DFT results

bare Mo(110) slab, Mo(CO)6 adsorbed on a full inhibitor layer of 2,2,6,6-tetramethyl-3,5-heptanedione (enol) (bound by Hthd → C11H19O2* + ½ H2; 1.3 per nm²), cell footprint 1.54 nm², gas pressure set to 10 Pa by transition-state theory on rev-vdW-DF2//r2SCAN+rVV10 (remark: not checked against measurements; it binds more strongly between the inhibitors; with estimated vibrations) → common logarithm of the fraction of sites occupied by the intact molecule at equilibrium at 250 °C, disregarding reactions -12.2
pristine NiAl(110), reaction HfCp(NMe2)3 → C11H22HfN3* + H* (by C-H scission; HfCp(NMe2)3 = (cyclopentadienyl)tris(dimethylamido)hafnium), cell footprint 0.92 nm², gas pressure set to 10 Pa by transition-state theory on r2SCAN+rVV10 (remark: this method missed its lab check on sticking probabilities; crowded by its periodic images) → Arrhenius activation energy of the surface reaction starting from the adsorbed state at 250 °C 1.06 eV, log10 of the prefactor of the reaction from the adsorbed state in s⁻¹ at 250 °C 15.4, lg(k/s⁻¹) for the reaction starting from the adsorbed state, 250 °C 5.2
amorphous Si3N4 with 4.3 NH2 and 4.3 NH per nm², carrying the product of N-H* + CoCp2 → N-Co(C5H5)* + CpH, reaction Co(C5H5)* + H2 → CoH* + CpH, cell footprint 1.16 nm², gas pressure set to 10 Pa by transition-state theory on ωB97M-V//r2SCAN+rVV10 (remark: not checked against measurements; a bond of the adsorbed molecule is much longer than in the gas; includes a rearrangement of the surface; its edge-sharing tetrahedra may be unusually reactive; one patch of a glass that a learned potential made; the precursor's own reaction is doubtful; the reference surface relaxed to a lower form; the slab has a lower form) → Arrhenius activation energy of the surface reaction starting from the adsorbed state at 250 °C 0.93 eV, lg(k/s⁻¹) for the reaction starting from the adsorbed state, 250 °C 4.3
pristine TiN(100), reaction Mo(CO)6 → Mo(CO)5* + CO* at a full inhibitor layer of iodoethane (bound by EtI → C2H5* + I*; 1.7 per nm²), less one molecule per cell,, cell footprint 1.78 nm² by r2SCAN+rVV10 (remark: not checked against measurements; its electronic state is in doubt) → reaction energy from the separated reactants to the adsorbed products -1.31 eV
H-capped silicon (100)-(2×1) surface, one H on each atom of the dimers, tetraisopropoxohafnium adsorbed, cell footprint 2.36 nm² by r2SCAN+rVV10 → supercell dipole moment change due to adsorption, positive when the positive end points to the vacuum 0.44 e Å, ΔE_ZPE of adsorption 0.02 eV, entropy change upon adsorption within the harmonic approximation, T = 250 °C, p = 1 bar -222 J/(mol K)
aminated monoclinic HfO2(001), with 3.8 bridging NH2 and 3.8 bridging OH per nm², reaction [C4H9S]* + HfCl4 → Cl* + [C4H9S]HfCl3 at a full inhibitor layer of butanethiol (bound by BuSH + NH2* → C4H9S* + NH3; 3.8 per nm²), 1.06 nm² cell by HSE06-D3(BJ)//r2SCAN+rVV10 (remark: not checked against measurements; the slab has a lower form) → reaction energy to the fully separated products, referenced to the separated reactants 0.91 eV
bare Ru(0001), reaction Hf(OiPr)4 → C12H27HfO4* + H* (by C-H scission; Hf(OiPr)4 = tetraisopropoxohafnium) at a full inhibitor layer of (dimethylamino)trimethylsilane (bound by SiMe3(NMe2) → SiC5H14N* + ½ H2; 1.9 per nm²), 1.57 nm² cell, gas at 10 Pa by transition-state theory on optB88-vdW//r2SCAN+rVV10 (remark: not checked against measurements; an unconfirmed saddle; the inhibitors move aside, over an unknown barrier; with estimated vibrations) → Arrhenius activation energy of the surface reaction starting from the adsorbed state at 250 °C 0.68 eV, lg(k/s⁻¹) for the reaction starting from the adsorbed state, 250 °C 4.8
amorphous SiO₂ with 4.1 OH/nm², reaction O-H* + HfCl4 → O-HfCl3* + HCl at a full inhibitor layer of (dimethylamino)dimethyl(3,3,3-trifluoropropyl)silane (bound by SiMe2(C2H4CF3)(NMe2) + H* → SiC5H10F3* + C2H7N; 2.1 per nm²), cell footprint 1.45 nm² by ωB97M-V//r2SCAN+rVV10 (remark: not checked against measurements; one patch of a glass that a learned potential made; the slab has a lower form) → transition-state energy relative to the separated reactants 0.13 eV, barrier height measured from the adsorbed state 0.95 eV, inhibitor-induced shift in transition-state energy (inhibited minus uninhibited surface, each at its best site) 0.85 eV, reaction energy from the separated reactants to the adsorbed products -0.19 eV, reaction energy to the fully separated products, referenced to the separated reactants 0.02 eV
bare W(110) slab, reaction HfCp(NMe2)3 → Hf(C5H5)(NMe2)2* + NMe2* (HfCp(NMe2)3 = (cyclopentadienyl)tris(dimethylamido)hafnium) at a full inhibitor layer of octylphosphonic acid (bound by OctPO3H2 → PC8H18O3* + ½ H2; 5.4 per nm²), cell footprint 1.48 nm², gas pressure set to 10 Pa by transition-state theory on r2SCAN+rVV10 (remark: not checked against measurements; a structure isn't fully relaxed; a surface atom is drawn up, over an unknown barrier; from a constrained structure, not a true saddle; its electronic state is in doubt; with estimated vibrations) → lg(k/s⁻¹) for the reaction starting from the adsorbed state, 250 °C -125.6
amorphous Ta₂O₅ surface with 4.7 OH per nm², after dissociative adsorption Mo(cht)(CO)₃ → Mo(cht)(CO)₂* + CO, reaction Mo(cht)(CO)2* + H2 → MoH(CO)2(cht·H)* (with further changes of bonds), cell footprint 1.27 nm² by r2SCAN+rVV10 (remark: one patch of a glass that a learned potential made; other bonds change too; the slab has a lower form) → H-C distance of the bond formed in the reaction, in the product geometry 1.14 Å, Mo-H distance of the bond formed in the reaction, in the product geometry 1.90 Å
bare Cu(111) slab, reaction HfCp2Me2 → HfC11H13* + CH3* (HfCp2Me2 = bis(cyclopentadienyl)dimethylhafnium) at a full inhibitor layer of butanethiol (bound by BuSH → C4H9S* + ½ H2; 6.1 per nm²), less one molecule per cell,, cell footprint 1.48 nm², gas pressure set to 10 Pa by transition-state theory on r2SCAN+rVV10 (remark: not checked against measurements; a surface atom is drawn up, over an unknown barrier; from a constrained structure, not a true saddle; the inhibitors move aside, over an unknown barrier; with estimated vibrations) → log10 of the prefactor of the reaction from the adsorbed state in s⁻¹ at 250 °C 12.0, lg(k/s⁻¹) for the reaction starting from the adsorbed state, 250 °C -40.7
amorphous Al2O3 with 7.2 OH per nm², reaction GaCl3 → GaCl2* + Cl* at a full inhibitor layer of aniline (bound by aniline + OH* → C6H6N* + H2O; 4.5 per nm²), 1.11 nm² cell, gas at 10 Pa by transition-state theory on HSE06-D3(BJ)//r2SCAN+rVV10 (remark: not checked against measurements; one patch of a glass that a learned potential made; the slab has a lower form; with estimated vibrations) → lg(k/s⁻¹) for the reaction starting from the adsorbed state, 250 °C 3.1
bare Ru(0001) surface relative to amorphous HfO₂ with 6.7 OH nm⁻², initial uptake of tricarbonyl(2,3-dimethylbutadiene)ruthenium with no inhibitor, precursor partial pressure 10 Pa by transition-state theory on optB88-vdW//r2SCAN+rVV10 (no better than guessing on published processes) (remark: r2SCAN+rVV10 missed its lab check on sticking probabilities; first steps on ideal surfaces, not a film's selectivity; one patch of a glass that a learned potential made; this approach missed its lab check on selectivity; uptake on HfO2 may be too low; uptake on Ru(0001) may be too high) → log10 of the uptake rate ratio of Ru(0001) to HfO₂ at 150 °C 12.5, log10 of the uptake rate ratio of Ru(0001) to HfO₂ at 250 °C 11.1, log10 of the uptake rate ratio of Ru(0001) to HfO₂ at 350 °C 10.1
amorphous MoO3 with 4.1 OH per nm² (a model of molybdenum's native oxide), carrying the product of O-H* + Ru(EtCp)2 → O-Ru(EtCp)* + EtCpH, reaction Ru(EtCp)* + H2 → RuH(EtCp)* + H* (with that H on an atom that held the fragment), 1.46 nm² cell by optB88-vdW//r2SCAN+rVV10 (remark: not checked against measurements; from a constrained structure, not a true saddle; one patch of a glass that a learned potential made; the reference surface relaxed to a lower form) → barrier height measured from the adsorbed state 0.81 eV, transition-state energy relative to the separated reactants 0.67 eV
hydroxylated hexagonal La₂O₃(0001) slab with a surface OH concentration of 10.0 nm⁻², reaction [C4H9S]* + MoO2Cl2 → Cl* + [C4H9S]MoO2Cl at a full inhibitor layer of butanethiol (bound by BuSH + OH* → C4H9S* + H2O; 5.8 per nm²), cell footprint 1.20 nm², gas pressure set to 10 Pa by transition-state theory on optB88-vdW//r2SCAN+rVV10 (remark: not checked against measurements; from a constrained structure, not a true saddle; the constraint may raise the top; the slab has a lower form; the surface has many forms, and lower ones may exist; with estimated vibrations) → Arrhenius activation energy of the surface reaction starting from the adsorbed state at 400 °C 1.50 eV, lg(k/s⁻¹) for the reaction starting from the adsorbed state, 400 °C 0.0, log10 of the reaction probability at 400 °C -14.6
amorphous WO₃ slab with a surface OH density of 4.1 per nm², modeling the native oxide on tungsten, reaction O-H* + MoO2Cl2 → O-MoO2Cl* + HCl at a full inhibitor layer of trimethoxy(propyl)silane (bound by Si(nPr)(OMe)3 + H* → SiC5H13O2* + CH4O; 2.0 per nm²), cell footprint 1.46 nm² by HSE06-D3(BJ)//r2SCAN+rVV10 (remark: not checked against measurements; from a constrained structure, not a true saddle; one patch of a glass that a learned potential made) → transition-state energy relative to the separated reactants 0.27 eV, barrier height measured from the adsorbed state 1.02 eV, inhibitor-induced shift in transition-state energy (inhibited minus uninhibited surface, each at its best site) 0.59 eV